Calculated properties

atomic H adsorbed on Ni/Si-terminated NiSi(111) precovered with 5.2 H per nm², slab area 1.16 × 10⁻¹⁴ cm² per cell; optB88-vdW//rev-vdW-DF2 (remark: the same calculation in rev-vdW-DF2 missed its lab check on clean surfaces; the layer rearranges into a higher form than its reference, and a lower one may exist; the search may have missed a lower arrangement of the layer); H₂(g)-referenced formation energy 0.00 eV; change in adsorption energy relative to the clean surface (positive = weaker binding) 0.61 eV
substitutional N at the O site in amorphous InGaZnO₄, EF = EC, μ = ½E(N₂) and ½E(O₂), site with original d(O–Ga) = 1.89 Å, d(O–Zn) = 2.02 Å, d(O–In) = 2.18 Å; DD-PBE0 (remark: a learned potential made the glass; not checked against measurements, and a related check on crystals missed; a single hole may be bound too weakly; one site in one model); ΔEf (charge 0) 4.51 eV
N_O in amorphous In-Ga-Zn-O (In:Ga:Zn = 1:1:2), oxygen position formerly bound to zinc at 1.93, 2.01 and 2.11 Å and indium at 2.08 Å, Fermi level at the bottom of the conduction band, relative to half a molecule each of N₂ and O₂; HISS (remark: a learned potential made the glass; not checked against measurements, and a related check on crystals missed; one site in one model); ΔEf (charge +1) 6.25 eV; ΔEf (charge -1) 3.98 eV
N on O's site in amorphous Ga-Zn oxide (Ga:Zn = 1:5), at an O site originally bonded to Ga at 1.84 Å, Zn at 1.96 Å, Zn at 2.06 Å, Zn at 2.15 Å, Fermi level at the conduction band minimum, against ½N2 and ½O2; r²SCAN (remark: a learned potential made the glass; not checked against measurements, and a related check on crystals missed; a single hole may be bound too weakly; one site in one model); ΔEf (charge 0) 4.58 eV
near-interface H interstitial in the m-HfO₂(001)/a-SiO₂ stack, 0.5 Å into the amorphous SiO2 from interface 2, bonded to 1 O at charge +1, bonded to 2 Hf at charge -1, Fermi level at the VBM of monoclinic HfO2, against H2 molecules; r²SCAN (remark: one site in one model; not checked against measurements); ΔEf, charge state +1 -2.97 eV; ΔEf, charge state -1 3.73 eV
substitutional Cl on the O site in amorphous Ga-Zn-O (Ga:Zn = 5:1), site: O, original coordination: 3 Ga (1.83, 1.84, 1.92 Å), Fermi level: CBM, reference states: ½Cl₂ and ½O₂; DD-PBE0 (remark: a learned potential made the glass; not checked against measurements; one site in one model); ΔEf (charge +1) 4.38 eV
CNC(CH₃)NCO* on Ir(111); optB88-vdW//rev-vdW-DF2 (remark: the same calculation in rev-vdW-DF2 missed its lab check); formation energy (gas-phase reference states: CH₄, NH₃, H₂O, H₂) 4.79 eV
MoN(CO)* on Mo(110); r2SCAN+rVV10//rev-vdW-DF2 (remark: the same calculation in rev-vdW-DF2 missed its lab check); E_form (ref. Mo(s), CH₄(g), H₂O(g), NH₃(g), H₂(g)) 0.49 eV
adsorbed SiCl on Si-terminated CoSi₂(111); optB88-vdW//rev-vdW-DF2 (remark: the same calculation in rev-vdW-DF2 missed its lab check); energy of formation from SiH₄(g), HCl(g) and H₂(g) -1.28 eV
Ru(CH3C(O)CHC(CH2)O)(acac)(CO)2 adsorbed on Ru(0001) precovered with 15.7 Si per nm², 1.59 nm² cell, acac: acetylacetonate; RPBE//rev-vdW-DF2 (remark: the same calculation in rev-vdW-DF2 missed its lab check on clean surfaces; an adsorbed state may be short-lived; the search may have missed a lower arrangement of the layer); energy of formation from Ru(s), CH₄(g), H₂O(g) and H₂(g) 16.70 eV; change in adsorption energy relative to the clean surface (positive = weaker binding) 0.02 eV
N_O in amorphous In-Ga-Zn-O (In:Ga:Zn = 10:1:1), EF = EC, μ = ½E(N₂) and ½E(O₂), site with original d(O–Ga) = 1.83 Å, d(O–Zn) = 1.94 Å, d(O–In) = 2.13 Å; HISS (remark: a learned potential made the glass; not checked against measurements, and a related check on crystals missed; a single hole may be bound too weakly; one site in one model; may include the glass's own relaxation); ΔEf (charge 0) 4.71 eV
CN* on Pt(111); optB88-vdW//rev-vdW-DF2 (remark: the same calculation in rev-vdW-DF2 missed its lab check); energy of formation from CH₄(g), NH₃(g) and H₂(g) 2.63 eV